{"formula": "wurtzite GaN", "sg": "P63mc", "case": "fluorine–fluorine defect pair (F_i–F_i), charge -1, spin 1/2, about Cs symmetry, nucleus: Ga with 4 N at 1.96 to 1.97 Å, 2.46 Å from the atom with the most spin", "xc": "r²SCAN on HSE06 geometries", "remark": "the isotropic part lacks core polarization; in a test radical the isotropic part was over 25% off the all-electron value", "A_iso(⁶⁹Ga) [MHz]": -88.7, "dipolar hyperfine coupling T(⁶⁹Ga) (A∥ = A_iso + 2T) [MHz]": 2.25}
{"formula": "β-Ga2O3", "sg": "C2/m", "case": "N on O's site next to a vacancy of Ga, charge +3, spin 1/2, on the Ga site with 4 O at a mean 1.84 Å and the O site with 3 Ga at a mean 1.91 Å, about Cs symmetry, nucleus: Ga with 5 O at 1.89 to 2.03 Å, 3.27 Å from the atom with the most spin, mean of 2 alike", "xc": "DD-PBE0 on HSE06 geometries", "remark": "the isotropic part lacks core polarization", "A_iso(⁶⁹Ga) [MHz]": 5.56, "dipolar hyperfine coupling T(⁶⁹Ga) (A∥ = A_iso + 2T) [MHz]": 1.32}